DFT results

At the DFT (PBEsol) level, Zn substituting for Li in LiNb3O8 in P21/m (1 in 4) (remark: doubtful: it relaxed to a cell whose proportions differ from the given one's by over 8%) shows a ΔE_sub of 2.34 eV. According to DFT (r2SCAN), Y4PdAg2Ga in R-3m, no. 166 has a calculated energy gap of 0.00 eV. According to DFT (LDA), substitutional Fe (6-fold site) in alpha-rhombohedral B (1 in 48) has a net magnetic moment of the simulation cell (spin only) of 0.998 μB and a maximum site-projected spin moment of 0.591 μB. At the rVV10 level, HfSeTe in C2/m, no. 12 shows a volume per atom of 28.8 Å3/atom. At the DFT (r2SCAN) level, a neutral missing In atom in ordered In0.25Ga0.75As in P3m1, no. 156 (32-atom cell, from the pure elements) (remark: doubtful) shows an E_form of 2.99 eV. According to PBEsol+D3, a neutral Se-on-Cu antisite in a sheet of CuBiSeTe (32-atom cell) (remark: doubtful) has a WF of 4.78 eV. At the PET-OMat-S (machine-learned potential) level, I substituting for Se in Cu2HgGeS3Se in Cm (1 in 4) shows a ΔE_sub of 0.79 eV. According to DFT (PBEsol), a neutral H interstitial in Ag3In7Sn2 in P3m1, no. 156 (36-atom cell) has an average DOS within approximately ±0.4 eV of the Fermi level of 0.391 states/eV per atom. According to hybrid DFT (HSE06), Sc5Pt4Zn in P4/mmm, no. 123 (remark: doubtful: it includes the strain energy of another functional's geometry) has a heat of formation of -1.20 eV/atom. At the vdW-DF-cx level, a neutral O interstitial in Al3BN2P2 in P3m1, no. 156 (32-atom cell, from the pure elements) (remark: doubtful: it includes the strain energy of another functional's geometry) shows an E_form of -2.52 eV. According to vdW-DF-C09, a substitutional In impurity at the Zn site (next to 4 Ir and 6 Zn) in LaIr4Zn8 in C2/m, no. 12 (1 in 16) has an average DOS within approximately ±0.4 eV of the Fermi level of 0.419 states/eV per atom. According to DFT (PBEsol), a neutral missing Ba atom in Ba2Au3Sn4Ge in P-4m2, no. 115 (30-atom cell) has an average DOS within approximately ±0.4 eV of the Fermi level of 0.410 states/eV per atom.